Computed values

According to r2SCAN+rVV10, Pd3GdTe6 (space group R-3) has an average volume per atom of 27.6 Å³ per atom.
At the PBE level, thallium hexafluoroaluminate (space group R-3m) shows a calculated smallest direct gap of 3.48 eV.
At the HSE06 level, LiCaYF6 (space group P-3) shows a calculated band-gap energy of 10.49 eV.
According to r2SCAN, BiPbBa4O8 (space group Cmmm) has a formation energy of -2.22 eV atom⁻¹.
According to r2SCAN, GaPt2Pa (space group Pnma) has a calculated density of 15.30 g/cc, an energy relative to competing phases of 49 meV atom⁻¹, an atomisation energy per atom of 6.10 eV atom⁻¹ and a DOS(EF) of 0.81 per eV per atom.
According to DD-RSH-CAM with spin-orbit coupling, α-Zn2BaP2 has a calculated band-gap energy of 0.94 eV.
At the r2SCAN level, InPt2La (space group P63/mmc) shows a magnetic moment of 0.00 μB per atom.
At the PBE level, In2IBr (space group P4/mmm) shows an average volume per atom of 41.0 Å³ per atom.
At the r2SCAN level, Al3AgTe5 (space group C2) shows a formation energy of -0.50 eV atom⁻¹.
At the r2SCAN+rVV10 level, Au2Cu3Na5O10 (space group C2/m) shows a bulk elastic modulus of 79 GPa.
According to HSEsol, Ca4CsP3 (space group P4/mmm) has a formation energy of -0.97 eV atom⁻¹.
At the r2SCAN level, Co2Mn (space group P-3m1) shows an average volume per atom of 11.6 Å³ per atom.
According to r2SCAN, Mo2TlF7 (space group I4/mmm) has a largest atom-resolved magnetic moment of 1.48 μ_B, a μ0M of 0.00 T and a ferromagnetic stabilization energy relative to the lowest competing magnetic order of -45 meV per magnetic atom.
At the HSE06 level, CdBi2Se4 (space group C2/m) shows a calculated smallest direct gap of 1.66 eV.
At the r2SCAN+U level, KNiO2 (space group Pmmn) shows a calculated density of 3.85 g/cc.
At the r2SCAN level, CrNaSe (space group P4/nmm) shows a calculated density of 4.18 g/cc, an energy relative to competing phases of 179 meV atom⁻¹ and an atomisation energy per atom of 3.10 eV atom⁻¹.